Simulation summary

the reaction Ru(chd)(CO)3* + O* → Ru(chd)(CO)2* + CO2* on Ru(10-15), chd: 1,3-cyclohexadiene / optB88-vdW//rev-vdW-DF2 (remark: the same calculation in rev-vdW-DF2 missed its lab check; the barrier may be far too high, as the path may not begin at the reactant's lowest pose; only an estimate, as no saddle converged) / activation energy relative to the separately adsorbed reactants: 1.44 eV
P21/c monoclinic phase of Hf0.5Zr0.5O2 with Ti dopants occupying 12.5% of cation sites, ε_xx = ε_yy = 0% referred to the polar phase's (001) plane, this phase's own lowest-energy orientation, one SQS realization, Hf14Zr14Ti4O64 / DFT-LDA (remark: not checked against measurements) / energy referenced to the polar Pca21 film: -46.2 meV per formula unit
SiHCl2 adsorbed on Ni/Si-terminated NiSi(111) precovered with 2.6 PF3 per nm², 1.16 nm² cell / r2SCAN+rVV10//rev-vdW-DF2 (remark: the same calculation in rev-vdW-DF2 missed its lab check on clean surfaces) / formation energy referenced to gas-phase HCl, SiH4 and H2: -2.73 eV / weakening of adsorption relative to the clean surface (positive if weaker): 0.08 eV
bare Si(111), with adatoms and rest atoms (2×2), S atom (in SH; bonded to H, and to Si of the surface) of reacted H2S (split into SH (on Si) and H (on Si)), coverage 0.65 per nm² / HSE06 ΔSCF on r2SCAN+rVV10 geometries (remark: not checked against measurements; the real surface's full reconstruction is left out; other products may be lower) / S 2p3/2 binding energy shift relative to S bonded to 2 H in gas-phase H2S: -3.02 eV
α-cristobalite SiO2(101) with 4.9 single silanols per nm², reaction O-SiH2(NHtBu)* + MeOH → O-SiH2(OMe)* + tBuNH2 (co-reactant's ligand exchange; following O-H* + SiH2(NHtBu)2 → O-SiH2(NHtBu)* + tBuNH2; the grafted Si is bonded to one O of the surface), 1.63 nm² cell / HSE06-D3(BJ)//r2SCAN+rVV10 (remark: the saddle covers only part of the step) / calculated band gap of the thin slab at the transition state (surface states included): 6.52 eV
non-crystalline In-Zn oxide of metal composition In:Zn = 5:1, O atom (bonded to 4 In; 3.78 Å from the defect) at interstitial H (charge -1; as a hydroxyl; nearest metals Zn at 2.5 Å, In at 2.7 Å, In at 2.9 Å, In at 2.9 Å and In at 3.1 Å) / HSE06 on r2SCAN geometries (remark: such values missed their lab check; a learned potential made the glass; it may ionize in a larger cell; metals trap two of the electrons, and in HSE06 such forms are almost never as stable as charge +1; includes a lasting rearrangement of the glass) / ¹⁷O QCC (C_Q): -3.10 MHz
SiMe3(OMe) adsorbed on bare monoclinic HfO2(-111), coverage 0.76 per nm², intact / ωB97M-V//r2SCAN+rVV10 (remark: not checked against measurements) / adsorption energy, defined as E(adsorbate/surface) − E(surface) − E(free adsorbate): -1.48 eV
H_i in a-In-Ta-O (In:Ta = 5:1), averaged over sites / r²SCAN (remark: a learned potential made the glass; not checked against measurements; the RPA puts such levels lower in energy; single trapped electrons weren't searched, and may be lower in hybrids; some of its traps are shallow in r2SCAN, and may ionise in a larger cell) / (+/−) defect level below the bottom of the conduction band: -0.69 eV / E_C − ε(+1/-1) after any downhill hop in each charge state: -0.74 eV
pristine (001) facet of C54-type TiSi2, C atom (bonded to H, 2 C and Zr; one of 5 alike) of intact adsorbed ZrCp(NMe2)3, adsorbed at an areal density of 0.64/nm² / RPBE ΔSCF on r2SCAN+rVV10 geometries (remark: its lab check passed, but had no case like this; the thin slab distorts; the surface is metastable, as it has a lower form; at best metastable, as a reacted form is lower; a charge-transfer final state, so the main line may lie higher) / C 1s core-level binding energy (CLBE, Fermi-level reference, aligned to one measured peak): 285.18 eV
gas-phase proton-transfer reaction MoO2(CH3O)Cl + CH3OH → MoO2(CH3O)2 + HCl / CCSD(T)//ωB97X-D3(BJ) (remark: the same calculation in ωB97M-V missed its lab check on transition metals' reaction enthalpies) / ΔH_rxn at 298 K: 17.9 kJ mol⁻¹
uncovered (110) face of molybdenum, band of the rock of CH3 bonded to Al and Mo (the higher in wavenumber of 2 such; one mode per cell) at the reacting site after the step AlMe3 → AlMe2* + Me*, 1.1 nm² supercell / rev-vdW-DF2 (remark: not checked against measurements; the product may have lower forms) / per-cell infrared absorption intensity for light polarized normal to the surface: 0.0 km/mol
lone Co adatom on the Ir-alloyed Cu(100) surface, with Ir in 25% of top-layer sites / transition-state theory on PBEsol with r2SCAN+rVV10's prefactor (remark: not checked against measurements; the adatom is partly embedded, or the surface buckles under it; probably depends on the cell's size; the added element's arrangement is assumed; the prefactor is assumed, and may be tenfold off) / per-path rate constant for adatom exchange with a surface atom at 25 °C: 30000 s⁻¹ / per-path rate constant for adatom exchange with a surface atom at 100 °C: 1.3e+06 s⁻¹ / per-path rate constant for adatom exchange with a surface atom at 250 °C: 9.5e+07 s⁻¹ / per-path rate constant for adatom exchange with a surface atom at 400 °C: 1e+09 s⁻¹
BH2 adsorbate on Rh(111) precovered with acetylacetonate (acac) at an areal density of 1.9 nm⁻², 1.57 nm² cell, acac: acetylacetonate / rev-vdW-DF2 (remark: this method missed its lab check on clean surfaces; the clean surface's cell may differ in width) / weakening of adsorption relative to the clean surface (positive if weaker): 0.06 eV
a regular O atom near the interface of SiO2 on Si0.75Ge0.25(001) strained to Si, 0.5 Å into the amorphous SiO2 from interface 2, total charge +1, reaction: H in a bond of the channel → H on the interface's O / HISS + transition-state theory with a kT/h prefactor (remark: one path at one site in one model; an end point may not be fully relaxed; more than one step, with one saddle converged; not checked against measurements) / decadic logarithm of the ZPVE-corrected rate constant of the reverse reaction in s⁻¹ at 125 °C: -1.4 / decadic logarithm of the ZPVE-corrected rate constant of the reverse reaction in s⁻¹ at 400 °C: 4.7
Al(CH3CH(CH2)CH3)Cl adsorbed on Al-terminated D023-ZrAl3(110) / RPBE//rev-vdW-DF2 (remark: the same calculation in rev-vdW-DF2 missed its lab check) / formation energy ΔE_f with respect to solid aluminum and gaseous CH4, HCl and H2: 1.49 eV
initially clean TiN(100) in which N is replaced by 3 F, 2.8 per square nanometre, recoil ejection of Ti from the surface, kick along the outward normal to Ti, 1 Ti-N and 4 Ti-F bonds to the surface, 0.20 Å below the highest atom, 0.71 nm² cell at 0 K / RPBE on r2SCAN geometries (remark: not checked against measurements; the free atom's calculated spin isn't the real one's) / rigid dissociation energy for loss of neutral Ti (no atoms relaxed): 9.82 eV
amorphous SiOC (9 at.% C, no H, modeled as Si42C10O64), reaction Si-O + CH3OH → Si-OCH3 + H-O of one molecule with one Si-O bond, lowest identified by screening such bonds / r2SCAN+rVV10 (remark: this method missed its lab check on reaction energies; the glass is a bond-switching model) / net reaction energy E_rxn (reference: molecule in vacuum and empty glass matrix, negative values favorable): -1.79 eV
non-crystalline Ga-Zn oxide of metal composition Ga:Zn = 1:1, Ga atom (bonded to 4 O; 3.56 Å from the defect) at an O vacancy (charge 0; the missing O was bonded to 2 Ga and 1 Zn; nearest metals Ga at 1.4 Å, Zn at 1.9 Å, Ga at 2.0 Å, Ga at 3.3 Å and Ga at 3.4 Å) / r²SCAN (remark: such values missed their lab check; a learned potential made the glass; the sign means little, as η is near 1) / ⁷¹Ga quadrupolar coupling constant C_Q: 14.4 MHz / quadrupolar asymmetry parameter η_Q: 0.98
scandium-doped Hf0.5Zr0.5O2, antipolar orthorhombic phase (Pbca), 12.5% of cation sites doped, 3.12% of oxygen sites vacant as compensation, ε_xx = ε_yy = -2% referred to the polar phase's (111) plane, this phase's own lowest-energy orientation, one SQS realization, Hf14Zr14Sc4O62 / r²SCAN (remark: not checked against measurements) / shortest cell edge in the pseudocubic setting: 4.994 Å / intermediate pseudocubic lattice constant: 5.069 Å / max(a_pc, b_pc, c_pc): 5.189 Å
AuAl2 in Fm-3m, #225, substrate-free layer, 1.73 nm thick, parallel to the (111) plane, slab of 15 atomic planes cleaved to leave Al 0.87 Å above the underlying Au plane on each face, conduction along [1-21] at 300 K / PBEsol on rescaled r2SCAN geometries (remark: not checked against measurements) / ballistic Landauer conductance per unit width at μ − E_F = -0.2 eV: 14.1 G₀/nm / ballistic Landauer conductance per unit width at μ − E_F = -0.1 eV: 14.6 G₀/nm / ballistic Landauer conductance per unit width at μ − E_F = +0.1 eV: 14.1 G₀/nm / ballistic Landauer conductance per unit width at μ − E_F = +0.2 eV: 13.1 G₀/nm
antipolar orthorhombic (Pbca) HfO2 with Sc on 6.25% of the cation sites and compensating vacancies on 1.56% of the O sites, clamped to the polar phase's (001) plane at 0% biaxial strain, in its own lowest orientation, one quasi-random Hf30Sc2O63 cell / r2SCAN+rVV10 / effective CN of Sc: 6.3 / average bond length of Sc: 2.143 Å / effective CN of Hf: 6.8 / average bond length of Hf: 2.133 Å / effective CN of O: 3.5 / average bond length of O: 2.132 Å
non-crystalline Ga-Zn oxide of metal composition Ga:Zn = 5:1, Ga atom (bonded to 5 O at 1.83 to 2.10 Å), defect-free quenched configuration #8 / LAK on r2SCAN geometries (remark: such values missed their lab check; a learned potential made the glass; the sign means little, as η is near 1) / ⁷¹Ga quadrupolar coupling constant C_Q: 24.2 MHz
Pca2_1 HfO2:Mg with 3.12% Mg on the cation sublattice and 1.56% compensating plus 1.56% uncompensated V_O on the O sublattice, zero pressure, single Hf31MgO62 SQS realization, uniform (no nucleation or domain walls) switching through the tetragonal phase / r2SCAN+rVV10 (remark: not checked against measurements) / ferroelectric switching barrier: 74.0 meV per formula unit / total energy change on polarization reversal with the dopant configuration frozen: 19.1 meV per formula unit / ferroelectric polarization P_s along c, half of the total reversal 2P_s: 50.2 μC/cm2
V2N in P-31m, #162, interstitial Ir atom / optB86b-vdW on r2SCAN geometries (remark: not checked against measurements) / heat of solution of Ir from bulk iridium: 4.50 eV